Simulation summary

Formula & System & Theory & Remark & Result \\
\hline
m-zirconium dioxide & H$_{\mathrm{i}}$-H$_{\mathrm{i}}$ complex, charge -1, spin 1/2, about C1 symmetry, nucleus: Zr with 7 O at 2.06 to 2.28 Å, 3.32 Å from the atom with the most spin & PBEsol on HSE06 geometries & not checked against measurements; this charge is never the stable one & quadrupole coupling eQVzz/h of ⁹¹Zr -20.9 MHz \\
antipolar orthorhombic (Pbca) HfO2 with Al on 6.25% of the cation sites, Sc on 6.25% of the cation sites and compensating vacancies on 3.12% of the O sites & stress-free, one quasi-random Hf28Al2Sc2O62 cell & r2SCAN+rVV10 & - & volume per cation site 32.52 Å³ \\